According to LAK on r²SCAN geometries, an O atom (bonded to 2 In, 1 Ga and 1 Zn; 3.58 Å from the defect) at an O vacancy holding two H (charge +2; as one H on metal and a hydroxyl; the missing O was bonded to 2 In and 2 Zn; nearest metals In at 1.9 Å, In at 2.1 Å, Zn at 2.4 Å, Zn at 3.1 Å and Ga at 3.6 Å) in low-density amorphous InGaZnO₄ (5.53 g/cm³) (remark: such values missed their lab check; a learned potential made the glass) has a ¹⁷O NMR quadrupolar coupling parameter C_Q of 2.07 MHz. At the LAK on r²SCAN geometries level, an O atom (bonded to 2 In and 1 Zn; 3.84 Å from the defect) at an O vacancy (charge 0; the missing O was bonded to 3 In; nearest metals In at 1.4 Å, In at 2.1 Å, In at 2.4 Å, In at 3.3 Å and In at 3.3 Å) in amorphous In-Zn oxide (In:Zn = 2:1) (remark: such values missed their lab check; a learned potential made the glass) shows a ¹⁷O NMR quadrupolar coupling parameter C_Q of 4.38 MHz. At the LAK on r²SCAN geometries level, an O atom (bonded to 4 In; 2.92 Å from the defect) at interstitial H (charge -1; as a hydroxyl; nearest metals In at 2.6 Å, In at 2.7 Å, In at 2.7 Å, In at 2.8 Å and In at 2.9 Å) in amorphous phase of In-Ga-Zn-O with 10:1:1 cation stoichiometry (remark: such values missed their lab check; a learned potential made the glass; it may ionize in a larger cell; metals trap two of the electrons, and in HSE06 such forms are almost never as stable as charge +1) shows a ¹⁷O NMR quadrupolar coupling parameter C_Q of 1.09 MHz. At the LAK on r²SCAN geometries level, an O atom (bonded to 1 In and 2 Ga; 3.28 Å from the defect) at an O vacancy (charge 0; the missing O was bonded to 3 Ga; nearest metals Ga at 1.4 Å, Ga at 1.5 Å, Ga at 2.3 Å, Ga at 2.7 Å and Ga at 3.4 Å) in In-Ga-O in the amorphous phase (In:Ga at. ratio 1:5) (remark: such values missed their lab check; a learned potential made the glass; includes a lasting rearrangement of the glass) shows a ¹⁷O NMR quadrupolar coupling parameter C_Q of 4.79 MHz. At the LAK on r²SCAN geometries level, an O atom (bonded to 1 In and 3 Zn; 3.60 Å from the defect) at interstitial H (charge +1; as a hydroxyl; nearest metals Zn at 2.4 Å, In at 2.8 Å, Zn at 2.8 Å, Zn at 2.8 Å and In at 2.9 Å) in In-Zn-O in the amorphous phase (In:Zn at. ratio 1:5) (remark: such values missed their lab check; a learned potential made the glass; includes a lasting rearrangement of the glass) shows a ¹⁷O NMR quadrupolar coupling parameter C_Q of -1.92 MHz. According to LAK on r²SCAN geometries, an O atom (bonded to 2 Ga; 3.61 Å from the defect) at interstitial H (charge -1; as H on metal; nearest metals Ga at 1.6 Å, Ga at 2.1 Å, Ga at 3.0 Å, Ga at 3.1 Å and Zn at 3.3 Å) in amorphous Ga-Zn oxide (Ga:Zn = 5:1) (remark: such values missed their lab check; a learned potential made the glass; usually not the lowest form at this charge; includes a lasting rearrangement of the glass) has a ¹⁷O NMR quadrupolar coupling parameter C_Q of -5.30 MHz. According to DFT-r2SCAN, an O atom (bonded to 3 Ga; 3.17 Å from the defect) at an O vacancy holding one H (charge +1; as H on metal; the missing O was bonded to 3 Ga; nearest metals Ga at 1.7 Å, Ga at 2.5 Å, Ga at 2.6 Å, Ga at 3.6 Å and Ga at 3.6 Å) in amorphous Ga₂O₃ (a-Ga₂O₃) (remark: such values missed their lab check; a learned potential made the glass; includes a lasting rearrangement of the glass) has a ¹⁷O NMR quadrupolar coupling parameter C_Q of -5.91 MHz and a η (EFG) of 0.69. According to HSE06 on r²SCAN geometries, an O atom (bonded to 1 In and 2 Ga; 3.01 Å from the defect) at an O vacancy (charge 0; the missing O was bonded to 1 In and 2 Ga; nearest metals Ga at 1.3 Å, Ga at 1.7 Å, In at 2.5 Å, Ga at 3.1 Å and Ga at 3.4 Å) in amorphous phase of In-Ga-Zn-O with 1:4:1 cation stoichiometry (remark: such values missed their lab check; a learned potential made the glass) has a ¹⁷O NMR quadrupolar coupling parameter C_Q of 4.88 MHz. At the DFT-r2SCAN level, an O atom (neighbours Ga at 1.86 Å (which has 4 O), Ga at 1.88 Å (4 O), Ga at 2.20 Å (4 O); 2.91 Å from the defect) at an O vacancy holding one H (charge +1; as H on metal; the missing O was bonded to 1 In, 1 Ga and 1 Zn; nearest metals Zn at 1.7 Å, Ga at 2.0 Å, In at 2.6 Å, Ga at 3.1 Å and Ga at 3.2 Å) in amorphous In-Ga-Zn oxide (In:Ga:Zn = 1:3:2) (remark: such values missed their lab check; a learned potential made the glass) shows a ¹⁷O NMR quadrupolar coupling parameter C_Q of 4.28 MHz and a η (EFG) of 0.57. According to DFT-r2SCAN, an O atom (bonded to 1 Ga and 2 Zn; to 1 In, 1 Ga and 2 Zn without the defect; 2.75 Å from the defect) at interstitial H (charge -1; as H on metal; nearest metals Zn at 1.7 Å, In at 1.9 Å, Zn at 2.7 Å, Ga at 2.9 Å and Zn at 3.4 Å) in amorphous phase of In-Ga-Zn-O with 1:1:2 cation stoichiometry (remark: such values missed their lab check; a learned potential made the glass; usually not the lowest form at this charge; includes a lasting rearrangement of the glass) has a ¹⁷O NMR quadrupolar coupling parameter C_Q of -2.88 MHz and a η (EFG) of 0.32. At the LAK on r²SCAN geometries level, an O atom (bonded to 1 In and 3 Zn; 3.44 Å from the defect) at interstitial H (charge -1; as a hydroxyl; nearest metals Zn at 2.2 Å, Zn at 2.3 Å, Zn at 2.4 Å, Zn at 2.6 Å and In at 2.8 Å) in In-Zn-O in the amorphous phase (In:Zn at. ratio 1:3) (remark: such values missed their lab check; a learned potential made the glass; it may ionize in a larger cell; metals trap two of the electrons, and in HSE06 such forms are almost never as stable as charge +1) shows a ¹⁷O NMR quadrupolar coupling parameter C_Q of 2.34 MHz. At the DFT-r2SCAN level, an O atom (bonded to 2 In and 2 Zn; 3.78 Å from the defect) at interstitial H (charge -1; as a hydroxyl; nearest metals Zn at 2.3 Å, Ga at 2.3 Å, Zn at 2.6 Å, Zn at 2.7 Å and In at 2.7 Å) in amorphous phase of In-Ga-Zn-O with 4:2:3 cation stoichiometry (remark: such values missed their lab check; a learned potential made the glass; metals trap two of the electrons, and in HSE06 such forms are almost never as stable as charge +1) shows a ¹⁷O NMR quadrupolar coupling parameter C_Q of 1.38 MHz and a η (EFG) of 0.65. At the DFT-r2SCAN level, an O atom (bonded to 3 In and 1 Ga at 2.00 to 2.40 Å) in In-Ga-O in the amorphous phase (In:Ga at. ratio 1:1) (defect-free quenched configuration #2) (remark: such values missed their lab check; a learned potential made the glass) shows a ¹⁷O NMR quadrupolar coupling parameter C_Q of 3.11 MHz and a η (EFG) of 0.82. According to DFT-r2SCAN, an O atom (bonded to 3 In and 1 Zn; 3.23 Å from the defect) at interstitial H (charge +1; as a hydroxyl; nearest metals Zn at 2.5 Å, Zn at 2.6 Å, In at 2.8 Å, Zn at 2.9 Å and Zn at 3.0 Å) in amorphous phase of In-Ga-Zn-O with 2:1:2 cation stoichiometry (remark: such values missed their lab check; a learned potential made the glass) has a ¹⁷O NMR quadrupolar coupling parameter C_Q of -0.89 MHz and a η (EFG) of 0.87. According to LAK on r²SCAN geometries, an O atom (bonded to 2 In and 2 Zn; 3.08 Å from the defect) at an O vacancy holding one H (charge -1; as H on metal; the missing O was bonded to 1 In and 3 Zn; nearest metals Zn at 1.6 Å, Zn at 1.8 Å, In at 2.0 Å, Zn at 2.1 Å and Zn at 3.5 Å) in amorphous phase of In-Ga-Zn-O with 1:1:4 cation stoichiometry (remark: such values missed their lab check; a learned potential made the glass; it may ionize in a larger cell; metals trap two of the electrons, and in HSE06 such forms are almost never as stable as charge +1) has a ¹⁷O NMR quadrupolar coupling parameter C_Q of -1.88 MHz. At the LAK on r²SCAN geometries level, an O atom (bonded to 2 In and 1 Zn; 2.99 Å from the defect) at an O vacancy holding two H (charge 0; as two H on metals; the missing O was bonded to 1 Ga and 3 Zn; nearest metals Zn at 2.0 Å, Zn at 2.1 Å, Ga at 2.6 Å, Zn at 2.8 Å and Zn at 3.3 Å) in amorphous In-Ga-Zn oxide (In:Ga:Zn = 1:3:6) (remark: such values missed their lab check; a learned potential made the glass) shows a ¹⁷O NMR quadrupolar coupling parameter C_Q of 4.62 MHz. At the HSE06 on r²SCAN geometries level, an O atom (bonded to 2 Ga and 1 Zn; 3.18 Å from the defect) at an O vacancy (charge +2; the missing O was bonded to 1 Ga and 3 Zn; nearest metals Zn at 2.0 Å, Zn at 2.3 Å, Zn at 2.5 Å, Ga at 3.2 Å and Ga at 3.2 Å) in Ga-Zn-O in the amorphous phase (Ga:Zn at. ratio 1:1) (remark: such values missed their lab check; a learned potential made the glass; includes a lasting rearrangement of the glass) shows a ¹⁷O NMR quadrupolar coupling parameter C_Q of 5.75 MHz. At the HSE06 on r²SCAN geometries level, an O atom (bonded to 1 In, 1 Ga and 1 Zn; 3.01 Å from the defect) at an O vacancy (charge +2; the missing O was bonded to 2 In and 2 Ga; nearest metals In at 2.2 Å, In at 2.5 Å, Ga at 2.5 Å, Ga at 2.6 Å and In at 3.0 Å) in amorphous phase of In-Ga-Zn-O with 2:1:1 cation stoichiometry (remark: such values missed their lab check; a learned potential made the glass; includes a lasting rearrangement of the glass) shows a ¹⁷O NMR quadrupolar coupling parameter C_Q of -4.57 MHz. At the DFT-r2SCAN level, an O atom (bonded to 2 In and 1 Zn; 3.72 Å from the defect) at an O vacancy holding two H (charge +2; as one H on metal and a hydroxyl; the missing O was bonded to 3 In and 1 Zn; nearest metals Zn at 1.9 Å, In at 2.1 Å, In at 2.2 Å, In at 2.4 Å and In at 3.6 Å) in amorphous phase of In-Ga-Zn-O with 4:1:1 cation stoichiometry (remark: such values missed their lab check; a learned potential made the glass) shows a ¹⁷O NMR quadrupolar coupling parameter C_Q of 4.40 MHz and a η (EFG) of 0.27. According to DFT-r2SCAN, an O atom (bonded to 3 In and 1 Ga; 2.88 Å from the defect) at an O vacancy (charge 0; the missing O was bonded to 1 In and 2 Ga; nearest metals Ga at 1.6 Å, Ga at 1.9 Å, In at 2.0 Å, Ga at 3.2 Å and In at 3.2 Å) in In-Ga-O in the amorphous phase (In:Ga at. ratio 3:1) (remark: such values missed their lab check; a learned potential made the glass; the sign means little, as η is near 1) has a ¹⁷O NMR quadrupolar coupling parameter C_Q of 2.39 MHz and a η (EFG) of 0.97. At the HSE06 on r²SCAN geometries level, an O atom (neighbours Zn at 1.97 Å (which has 4 O), In at 2.10 Å (5 O), In at 2.14 Å (5 O), In at 2.62 Å (5 O); 2.54 Å from the defect) at an O vacancy holding two H (charge 0; as two H on metals; the missing O was bonded to 3 In and 1 Zn; nearest metals Zn at 1.9 Å, In at 2.1 Å, In at 2.2 Å, In at 2.7 Å and Zn at 3.2 Å) in In-Zn-O in the amorphous phase (In:Zn at. ratio 1:1) (remark: such values missed their lab check; a learned potential made the glass) shows a ¹⁷O NMR quadrupolar coupling parameter C_Q of 4.06 MHz and a η (EFG) of 0.81. At the LAK on r²SCAN geometries level, an O atom (bonded to 3 In at 2.04 to 2.08 Å) in amorphous In-Ga-Zn oxide (In:Ga:Zn = 2:2:1) (defect-free, quenched sample 3) (remark: such values missed their lab check; a learned potential made the glass) shows a ¹⁷O NMR quadrupolar coupling parameter C_Q of 4.41 MHz. At the LAK on r²SCAN geometries level, an O atom (bonded to 3 In and 1 Ga; 3.37 Å from the defect) at interstitial H (charge -1; as a hydroxyl; nearest metals Zn at 2.6 Å, In at 2.8 Å, In at 2.9 Å, In at 3.1 Å and In at 3.1 Å) in amorphous phase of In-Ga-Zn-O with 5:1:3 cation stoichiometry (remark: such values missed their lab check; a learned potential made the glass; metals trap two of the electrons, and in HSE06 such forms are almost never as stable as charge +1; includes a lasting rearrangement of the glass; the sign means little, as η is near 1) shows a ¹⁷O NMR quadrupolar coupling parameter C_Q of 2.84 MHz. At the DFT-r2SCAN level, an O atom (bonded to 1 In and 3 Zn; 3.19 Å from the defect) at interstitial H (charge -1; as a hydroxyl; nearest metals In at 2.6 Å, Zn at 2.7 Å, In at 2.8 Å, Zn at 2.8 Å and Zn at 2.9 Å) in In-Zn-O in the amorphous phase (In:Zn at. ratio 1:2) (remark: such values missed their lab check; a learned potential made the glass; metals trap two of the electrons, and in HSE06 such forms are almost never as stable as charge +1; includes a lasting rearrangement of the glass) shows a ¹⁷O NMR quadrupolar coupling parameter C_Q of -2.32 MHz and a η (EFG) of 0.53. At the DFT-r2SCAN level, an O atom (bonded to 3 In and 1 Zn; 3.29 Å from the defect) at an O vacancy (charge 0; the missing O was bonded to 2 In and 2 Zn; nearest metals In at 1.8 Å, Zn at 2.0 Å, Zn at 2.1 Å, In at 2.4 Å and Zn at 3.2 Å) in amorphous phase of In-Ga-Zn-O with 3:1:1 cation stoichiometry (remark: such values missed their lab check; a learned potential made the glass) shows a ¹⁷O NMR quadrupolar coupling parameter C_Q of -2.23 MHz and a η (EFG) of 0.89. At the DFT-r2SCAN level, an O atom (bonded to 3 In and 1 Zn; 2.57 Å from the defect) at an O vacancy holding two H (charge +2; as one H on metal and a hydroxyl; the missing O was bonded to 4 In and 1 Zn; nearest metals Zn at 2.0 Å, In at 2.3 Å, In at 2.6 Å, In at 2.7 Å and In at 2.8 Å) in In-Zn-O in the amorphous phase (In:Zn at. ratio 5:1) (remark: such values missed their lab check; a learned potential made the glass) shows a ¹⁷O NMR quadrupolar coupling parameter C_Q of 2.52 MHz and a η (EFG) of 0.72. According to LAK on r²SCAN geometries, an O atom (bonded to 3 In; 3.03 Å from the defect) at an O vacancy (charge +2; the missing O was bonded to 1 In and 2 Ga; nearest metals Ga at 2.1 Å, In at 2.4 Å, Ga at 2.6 Å, In at 3.3 Å and In at 3.3 Å) in In-Ga-O in the amorphous phase (In:Ga at. ratio 2:1) (remark: such values missed their lab check; a learned potential made the glass) has a ¹⁷O NMR quadrupolar coupling parameter C_Q of 2.29 MHz. According to LAK on r²SCAN geometries, an O atom (bonded to 3 In at 2.05 to 2.12 Å) in amorphous In2O3 (defect-free, quenched sample 2) (remark: such values missed their lab check; a learned potential made the glass) has a ¹⁷O NMR quadrupolar coupling parameter C_Q of 4.76 MHz. According to HSE06 on r²SCAN geometries, an O atom (bonded to 1 Ga and 2 Zn; 2.95 Å from the defect) at interstitial H (charge -1; as H on metal; nearest metals Zn at 1.6 Å, Zn at 1.8 Å, Zn at 1.9 Å, Zn at 3.3 Å and Zn at 3.4 Å) in amorphous Ga-Zn oxide (Ga:Zn = 1:5) (remark: such values missed their lab check; a learned potential made the glass; usually not the lowest form at this charge) has a ¹⁷O NMR quadrupolar coupling parameter C_Q of 5.25 MHz. According to LAK on r²SCAN geometries, an O atom (bonded to 1 Ga and 2 Zn; 3.42 Å from the defect) at interstitial H (charge -1; as H on metal; nearest metals Zn at 1.6 Å, In at 2.2 Å, Ga at 2.2 Å, Ga at 3.3 Å and Zn at 3.6 Å) in amorphous phase of In-Ga-Zn-O with 1:2:1 cation stoichiometry (remark: such values missed their lab check; a learned potential made the glass; usually not the lowest form at this charge; includes a lasting rearrangement of the glass) has a ¹⁷O NMR quadrupolar coupling parameter C_Q of 4.47 MHz. At the DFT-r2SCAN level, an O atom (bonded to 3 In; 3.39 Å from the defect) at an O vacancy holding one H (charge -1; as H on metal; the missing O was bonded to 4 In; nearest metals In at 1.9 Å, In at 2.0 Å, In at 2.3 Å, In at 2.3 Å and Ga at 3.5 Å) in amorphous phase of In-Ga-Zn-O with 3:1:2 cation stoichiometry (remark: such values missed their lab check; a learned potential made the glass; metals trap two of the electrons, and in HSE06 such forms are almost never as stable as charge +1) shows a ¹⁷O NMR quadrupolar coupling parameter C_Q of 5.88 MHz and a η (EFG) of 0.47.